Formula & Space group & System & Method & Remark & Surface energy [J/m2] \\
\hline
tetragonal C3ScZr2 & I4/mmm, tetragonal & (001) facet, 6.9 Å thick film & DFT-PBEsol & doubtful: it includes the strain energy of another functional's geometry & 1.81 \\